DFT results

r2SCAN predicts that amorphous Fe71B19W10 (remark: a learned potential made the glass; the density missed its lab check) has a mean coordination by solid-angle shells of 12.310 and a mean bond length by solid-angle shells of 2.503 Å.
r2SCAN gives amorphous Fe0.71B0.24W0.05 (remark: a learned potential made the glass; the density missed its lab check) a mean coordination by solid-angle shells of 12.130 and a mean bond length by solid-angle shells of 2.47 Å.